Calculated properties

TlSbO3 in R-3, rhombohedral, Cl atom occupying an O lattice site, 1/18 substitution
functional: HSE06 hybrid DFT
remark: doubtful: it relaxed to a cell whose proportions differ from the given one's by over 8%
calculated largest gap near E_F: 1.848 eV
calculated HOMO-LUMO gap: 1.398 eV
total spin magnetic moment of the cell: 1 Bohr magnetons
largest local magnetic moment (spin contribution): 0.163 Bohr magnetons